Computed values

Compound, Space group, Functional, Result
Hf2ZrN4, I-42d, DFT-r2SCAN, density 10.98 g/cm³; energy above competing phases 83 meV/atom; cohesive energy 7.14 eV/atom
K27NaLi4Si32, R3, r2SCAN+rVV10, density 1.75 g/cm³; energy above competing phases 7 meV/atom; cohesive energy 3.08 eV/atom
Hf3NbC4, P63/mmc, DFT-PBEsol, density 11.81 g/cm³; energy above competing phases 55 meV/atom; states at Fermi level 0.21 per eV per atom
Hf2Ta4C5, C2/c, DFT-r2SCAN, density 13.79 g/cm³; energy above competing phases 12 meV/atom; cohesive energy 8.37 eV/atom; states at Fermi level 0.24 per eV per atom
Ga7TcSi8O28, P1, DFT-r2SCAN, density 4.35 g/cm³; energy above competing phases 70 meV/atom; cohesive energy 5.74 eV/atom
Zr₃S₄, Cmmm, r2SCAN+rVV10, density 4.90 g/cm³; energy above competing phases 55 meV/atom; cohesive energy 6.16 eV/atom; states at Fermi level 0.47 per eV per atom
In14Ge6SeS28, P-1, DFT-r2SCAN, density 4.43 g/cm³; energy above competing phases 118 meV/atom; cohesive energy 3.43 eV/atom
Cs₂CuNbTe₄, Fddd, r2SCAN+rVV10, density 4.99 g/cm³; cohesive energy 3.63 eV/atom
AlTaN2, P63mc, DFT-r2SCAN, density 9.25 g/cm³; energy above competing phases 276 meV/atom; cohesive energy 6.50 eV/atom
Hg4B6O13, I-43m, DFT-r2SCAN, density 7.26 g/cm³; cohesive energy 5.07 eV/atom
Ni₂PtIrO₈, Cmm2, DFT-HSE06, density 8.89 g/cm³; energy above competing phases 148 meV/atom
RbY₄TaO₉, P2₁/m, r2SCAN+rVV10, density 5.94 g/cm³; energy above competing phases 38 meV/atom; cohesive energy 7.03 eV/atom
Ac2SnO, Cmcm, DFT-r2SCAN, density 7.92 g/cm³; energy above competing phases -1 meV/atom; cohesive energy 5.30 eV/atom; states at Fermi level 0.05 per eV per atom
Ni₃Rh₃GeAs₃, P-6m2, DFT-r2SCAN, density 8.59 g/cm³; energy above competing phases 48 meV/atom; cohesive energy 4.66 eV/atom; states at Fermi level 0.44 per eV per atom
ScIn₅Al₆O₁₈, Cm, DFT-r2SCAN, density 5.06 g/cm³; energy above competing phases 39 meV/atom; cohesive energy 5.66 eV/atom
CsTh4IrSi11, P-6m2, DFT-r2SCAN, density 5.99 g/cm³; energy above competing phases 167 meV/atom; cohesive energy 5.31 eV/atom; states at Fermi level 0.48 per eV per atom
LaAu₂Si₂, I4/mmm, DFT-r2SCAN, density 9.99 g/cm³; energy above competing phases -34 meV/atom; cohesive energy 4.70 eV/atom; states at Fermi level 0.26 per eV per atom
Cs₂Sc₆GeTe₈, P-31m, r2SCAN+rVV10, density 4.85 g/cm³; energy above competing phases 33 meV/atom; cohesive energy 4.39 eV/atom
LiCd2In5As4Te4, P-421m, DFT-r2SCAN, density 5.39 g/cm³; energy above competing phases 23 meV/atom; cohesive energy 2.78 eV/atom
Co6AlSi, P4/mmm, DFT-r2SCAN, density 7.73 g/cm³; energy above competing phases 18 meV/atom; cohesive energy 4.82 eV/atom; states at Fermi level 0.41 per eV per atom
TiV₂Tc₂, R-3m, DFT-r2SCAN, density 8.17 g/cm³; energy above competing phases 40 meV/atom; cohesive energy 5.74 eV/atom; states at Fermi level 0.52 per eV per atom
Zr₄Au₂C₃, P-3m1, DFT-r2SCAN, density 9.43 g/cm³; energy above competing phases 21 meV/atom; cohesive energy 6.69 eV/atom; states at Fermi level 0.22 per eV per atom
BaZrBi, I4/mmm, r2SCAN+rVV10, density 7.20 g/cm³; energy above competing phases 177 meV/atom; cohesive energy 4.22 eV/atom; states at Fermi level 0.81 per eV per atom
BaPdCd, P4/nmm, DFT-PBEsol, density 7.39 g/cm³; states at Fermi level 0.40 per eV per atom
Zn₄Re₂Te₃O₂₀, P-3, r2SCAN+rVV10, density 6.16 g/cm³; energy above competing phases 67 meV/atom; cohesive energy 4.42 eV/atom
Ti₃In₂Pb, Pmma, DFT-r2SCAN, density 8.07 g/cm³; energy above competing phases 55 meV/atom; cohesive energy 3.77 eV/atom; states at Fermi level 0.43 per eV per atom
Zr₁₀As₁₁, P-6m2, DFT-r2SCAN, density 6.52 g/cm³; energy above competing phases 53 meV/atom; cohesive energy 5.44 eV/atom; states at Fermi level 0.37 per eV per atom
Yb₃Cd₂As₂Se₂, R-3m, DFT-r2SCAN, density 7.97 g/cm³; energy above competing phases 32 meV/atom; cohesive energy 3.50 eV/atom
LaSc4O6, Cmcm, DFT-r2SCAN, density 5.20 g/cm³; energy above competing phases 98 meV/atom; cohesive energy 6.78 eV/atom; states at Fermi level 0.32 per eV per atom
GdIn₁₇SiSe₈S₉, R3m, r2SCAN+rVV10, density 4.53 g/cm³; energy above competing phases 206 meV/atom; cohesive energy 3.42 eV/atom
Ca₇Ag₂₄AuF₄₈, Cmm2, DFT-r2SCAN, density 5.20 g/cm³; energy above competing phases 76 meV/atom; cohesive energy 3.57 eV/atom
Cs₄TaV₂PN₈, I-42d, r2SCAN+rVV10, density 5.65 g/cm³; energy above competing phases -12 meV/atom; cohesive energy 4.94 eV/atom